Calculated properties

Task: estimate the r2SCAN+rVV10 result for polar orthorhombic (Pca21) ZrO2 with Be on 3.12% of the cation sites and compensating vacancies on 1.56% of the O sites ((111) film at 0% biaxial strain, one quasi-random Zr31BeO63 cell, single domain, axis 1 the long one and 3 along the polarization as counted from fluorite) (remark: not checked against measurements; functionals disagree widely).
Answer: piezoelectric constant e33 -2.22 C/m²

Task: estimate the r2SCAN+rVV10 result for single Mo atom on suspended pristine graphene, 6% biaxial tension applied (where the atom settles on the sheet) (remark: this method missed its lab check).
Answer: distance from the sheet's mid-plane 1.59 Å